CdHgTe2, (001) film, about 12 Å thick (on the ordered crystal's own axes) by HSE06 -> calculated smallest direct gap 1.508 eV
TlYGeBr₆ [P312] by r2SCAN+SOC (remark: doubtful: it includes the strain energy of another functional's geometry) -> energy of formation -1.47 eV per atom